r²SCAN on HSE06 geometries predicts that a nitrogen–silicon defect pair (N_{O}–Si_{Zr}) in monoclinic zirconia (charge +2, spin 1/2, on the O site with 3 Zr at a mean 2.09 Å, about C1 symmetry, nucleus: Zr with 7 O at 2.04 to 2.33 Å, 4.4 Å from the atom with the most spin) (remark: the isotropic part is numerically unsure by about 3 MHz; the isotropic part lacks core polarization; in a test radical the isotropic part was over 25% off the all-electron value) has a ⁹¹Zr isotropic hyperfine coupling constant of -4.12 MHz.